La4NbAs2Te [No. 10] by DFT-PBEsol → Debye temperature ΘD from the average sound velocity 211.6 K
perovskite MgGeO3 by SG4 → Debye temperature ΘD from the average sound velocity 748.1 K
ZrCdAl2 [P4/mmm], on the lattice of ZrGaAl2 by hybrid DFT (HSE06) → Debye temperature ΘD from the average sound velocity 484.9 K
ordered InO3Br0.5Cl0.5 [No. 160] by DFT-PBEsol → Debye temperature ΘD from the average sound velocity 182.2 K
Al [R-3m] by DFT-PBEsol → Debye temperature ΘD from the average sound velocity 413.7 K; vs measured: Al (Fm-3m): Debye temperature = 428 K (referred to 0 K)
SrIn intermetallic [No. 166], initially R-3m by hybrid DFT (HSE06) → Debye temperature ΘD from the average sound velocity 181.3 K
Sr2CdSb2 (strontium cadmium antimonide) [No. 36] by DFT-PBEsol → Debye temperature ΘD from the average sound velocity 196.1 K
RuPt4NiGe4 (ruthenium platinum nickel germanide) [No. 38] by DFT-PBEsol → Debye temperature ΘD from the average sound velocity 279.2 K
CsAuS [Cmcm] by DFT-PBEsol → Debye temperature ΘD from the average sound velocity 105.2 K
HfNi2Zn intermetallic [No. 123] by DFT (r2SCAN) → Debye temperature ΘD from the average sound velocity 314.3 K
HT-TiPtGe by DFT-PBEsol → Debye temperature ΘD from the average sound velocity 360.6 K
Hf5C4N [No. 71] by DFT (r2SCAN) → Debye temperature ΘD from the average sound velocity 568.5 K
CrFe3 intermetallic [No. 187] by PET-OMat-S (machine-learned potential) → Debye temperature ΘD from the average sound velocity 501.9 K
TiVPd4 intermetallic [No. 12] by DFT (r2SCAN) → Debye temperature ΘD from the average sound velocity 326.6 K
PdPbS (palladium lead sulfide) [No. 29], using the PdSnS cell parameters by DFT-PBEsol → Debye temperature ΘD from the average sound velocity 250.5 K
HfRh5 [Cmmm] by DFT-PBEsol → Debye temperature ΘD from the average sound velocity 432.3 K